Computed values

hybrid DFT (HSE06) gives Mg3ZnSb8 (C222) a calculated band-gap energy of 1.21 eV.

the Boltzmann equation for a metal (r²SCAN, scaled by Ziman's formula, with PBEsol's spin-orbit correction) gives HfZrC2 (R-3m) (spin-orbit: if heavy) an electrical resistivity due to phonon scattering at 77 K in the Ziman approximation, using r2SCAN with any correction for spin-orbit interaction of 0.96 μΩ cm.

hybrid DFT (HSE06) gives ZnSn2O5 (Pmn2_1) a magnetic moment per atom of 0.00 Bohr magnetons per atom.

MPB, on r²SCAN with the gap of HSE06 predicts that AgZnGaS3 (Cm) has a minimum pitch between two waveguides at 1550 nm of 1707 nm.

r²SCANh, of the electrons alone, at long wavelengths predicts that Mg2ZnP2 (P3m1) has a birefringence of 0.072 and a refractive index of 2.969.

Boltzmann equation in PET-MAD, on a structure that the potential relaxed and DFT didn't gives YMgIn3SnN6 (P21) (temperature: 300, grain: 50) an average lattice thermal conductivity at 300 K for a grain size of 50 nm (BTE, machine-learning potential) of 7.36 W/(m·K).

r²SCAN+rVV10 predicts that Pb6ZrTe8 (Fm-3m) has an E_form of -0.57 eV atom⁻¹.

DFT (r2SCAN) gives BeSiAs2 (Pmc2_1) an electronic part of the relative permittivity at the r²SCAN level of 9.62.